Calculated properties

Formula	Symmetry	Functional	Remark	Result
scheelite LuNbO4	#88	PBEsol	doubtful: the cell is unstable against strain in DFT	C11 280.5 GPa; C12 132.1 GPa; C13 72.42 GPa; C33 227.0 GPa; C44 33.43 GPa
PbZn4S2Se3	#160	MACE-MPA-0 (machine-learned potential)	-	C11 74.96 GPa; C12 41.92 GPa; C13 29.43 GPa; C33 91.86 GPa; C44 -15.05 GPa
TiNb7	#123	SevenNet-l3i5 (machine-learned potential)	-	C11 178.0 GPa; C12 179.7 GPa; C13 144.5 GPa; C33 206.5 GPa; C44 -2.71 GPa
ZnTiIrGa	F-43m	SevenNet-l3i5 (machine-learned potential)	doubtful: the cell is unstable against strain in DFT	C11 127.2 GPa; C12 163.8 GPa; C44 62.37 GPa
Ca2TiSnO6	Fm-3m	MACE-MPA-0 (machine-learned potential)	-	C11 310.5 GPa; C12 93.38 GPa; C44 -312.1 GPa; highest Gamma-point phonon wavenumber of the calculated cell 833.6 cm^-1
WCu4	#166	EAM (force field)	-	C11 143.9 GPa; C12 83.08 GPa; C13 63.16 GPa; C33 193.9 GPa; C44 26.05 GPa
SrYCd4	#119	SevenNet-0 (machine-learned potential)	-	C11 34.38 GPa; C12 39.27 GPa; C13 35.20 GPa; C33 57.67 GPa; C44 -11.00 GPa
TiIrCu	#107	PBEsol	doubtful: the cell is unstable against strain in DFT	C11 191.0 GPa; C12 262.5 GPa; C13 163.7 GPa; C33 325.6 GPa; C44 103.5 GPa